We ran PET-MAD-S 1.6 (machine-learned potential) on ordered MgP0.5Sb1.5 (Cmc21) and found that its B_0 is 35 GPa.
We ran GGA-PBEsol on Sc5Cu4Al (P4/mmm) and found that its B_0 is 94 GPa.
When ordered Ta0.25Nb0.75As0.25P0.75 (Cm) is calculated with PET-MAD-S 1.6 (machine-learned potential), the B_0 is 166 GPa.
We ran PET-OMat-S (machine-learned potential) on Ni3PdRu4Bi8 (P-3m1) and found that its B_0 is 100 GPa.
When RuNi3Al4 (P4/mmm) is calculated with GGA-PBEsol, the B_0 is 184 GPa.
We ran GGA-PBEsol on KLuO2 (P63/mmc) (under an applied pressure of 10 GPa) and found that its B_0 is 136 GPa.
We ran PET-OMAD-S (machine-learned potential) on ordered SrMgZn0.5Hg1.5Si2 (P1) (remark: doubtful) and found that its B_0 is 55 GPa.
When UPdSn (P6/mmm) is calculated with GGA-PBEsol, the B_0 is 120 GPa.
When AgScSe2 (P3m1) is calculated with GGA-PBEsol, the B_0 is 68 GPa.
We ran GGA-PBEsol on Mg2GaVO6 (R3) and found that its B_0 is 162 GPa.
When Au4Li3 (Immm) is calculated with SevenNet-l3i5 (machine-learned potential), the B_0 is 63 GPa.
We ran r²SCAN on Li2ThAs2 (P-3m1) and found that its B_0 is 56 GPa.